[r2SCAN+rVV10 with HSE06 band edges] film of Cr(110) on TiO₂(101) (rutile structure): ΦBn = 0.357 eV